Calculated properties

When the band of the Si-O stretch of OH bonded to Si (mixed with the motion of the slab's own bonds; bend of OH bonded to Si; 5 modes per cell) at the reacting site before the step O-Ru(C5H5)* + HCOOH → O-Ru(O2CH)* + CpH (earlier: RuCp2 binds at O-H and loses Cp as CpH) on alpha-cristobalite SiO2 (101) surface carrying 4.9 × 10¹⁴ single silanols/cm² (1.6 nm² supercell) is calculated with r2SCAN+rVV10 (remark: such values missed their lab check in r2SCAN+rVV10), the minimum harmonic wavenumber among the band's modes is 892 cm⁻¹, the highest harmonic frequency in the band is 954 cm⁻¹, the band position in the harmonic approximation with the electric vector perpendicular to the surface is 925 cm⁻¹ and the harmonic vibrational frequency (E ∥ surface) is 916 cm⁻¹.